Simulation summary

* CdO (space group Fm3̄m): the relaxation of a second structure type (r2SCAN) calculated Eg^KS(zinc-blende phase) − Eg^KS(initial phase) -0.04 eV, volumetric change ΔV/V on adopting the sphalerite (B3) structure 25.2 %